First-principles data

IrRhNi2 in I-4m2, (100) surface, 7.2 Å film
functional: hybrid DFT (HSE06)
calculated energy band gap: 0.00 eV